Simulation summary

XeF3 in P21/c was studied in HISS+SOC, where its calculated minimum direct energy gap equals 5.020 eV. Within DFT (LDA), W4CoRhAl6 in P-3m1 (remark: doubtful: it includes the strain energy of another functional's geometry) is found to have a formation enthalpy of -0.3 eV atom⁻¹. Within DFT-PBEsol, RuCoNi2 in Imm2 (uniaxial [001] strain of -0.75%) is found to have a volume per atom of 11 Å³ per atom. Within DFT-PBEsol, CdGa4Sb4Se in R3m is found to have a formation enthalpy of -0.2 eV atom⁻¹. Na2Mn3Cl8 in R-3m (120-degree spin ordering) was studied in AM05, where its maximum local spin moment equals 4.466 μB and its energy relative to the solution from a ferromagnetic initial guess equals -12.12 meV per Mn atom. HgTa2O6 in P4_2/mnm was studied in DFT-HSE06, where its conduction-band effective mass equals 0.98 m_0. Within DFT-HSE06, Zn2HgS2Te in I-4m2 (under 6 GPa) is found to have a relative change in volume ΔV/V0 of -8.093 %. Within DFT (LDA), C2H6Hg in P2_1/c is found to have a calculated minimum direct energy gap of 4.352 eV. Within DFT (LDA), Mn2IrO4 in Imma (ordering with Imma symmetry, 46% of pairs unlike) (remark: not the ground state; doubtful: it includes the strain energy of another functional's geometry) is found to have a formation enthalpy of -1.2 eV atom⁻¹. wolframite-type InVO4 in P2/c (+2% biaxial strain in the (100) plane) was studied in DFT-r2SCAN, where its lattice parameter a equals 4.654 Å, its b-axis lattice constant equals 5.748 Å, its c-axis lattice parameter equals 5.052 Å, its crystal density equals 5.650 g/cm3, its mean nearest-neighbour (NN) spacing equals 1.846 Å and its d_min(In–first shell) equals 2.095 Å. In the lab, unstrained InVO4 (phase not stated) shows a density of 4.61 g/cm³ (crystalline phase). Within DFT-PBEsol, Hf2TaV3C4 in P-3m1 is found to have a volume per atom of 12 Å³ per atom. InBiS2 in C2/m (at 3 GPa) was studied in DFT-PBEsol, where its near-Fermi-level density of states (DOS, window half-width ≈ 0.2 eV) equals 0.130 states/eV per atom.